DFT (r2SCAN) predicts that Li3Pd4Ge (I4/mmm) has a Pd 4d partial density of states at the Fermi level per eV per Pd atom of 0.22, a Ge 4s partial density of states at the Fermi level per eV per Ge atom of 0.056 and a Ge 4p partial density of states at the Fermi level per eV per Ge atom of 0.54. DFT (r2SCAN) gives La6YMg2 (Fmmm) a La 5d partial density of states at the Fermi level per eV per La atom of 1.22, a La 4f partial density of states at the Fermi level per eV per La atom of 0.13 and an Y 4d partial density of states at the Fermi level per eV per Y atom of 1.70. r²SCAN+rVV10 gives AuSbPo (C2/c) an Au 5d partial density of states at the Fermi level per eV per Au atom of 0.010, a Sb 5s partial density of states at the Fermi level per eV per Sb atom of 0.004, a Sb 5p partial density of states at the Fermi level per eV per Sb atom of 0.041 and a Po 6p partial density of states at the Fermi level per eV per Po atom of 0.080. DFT (r2SCAN) predicts that Sr2CuAu2 (C2/m) has a Sr 4d partial density of states at the Fermi level per eV per Sr atom of 0.54, a Cu 3d partial density of states at the Fermi level per eV per Cu atom of 0.070 and an Au 5d partial density of states at the Fermi level per eV per Au atom of 0.048.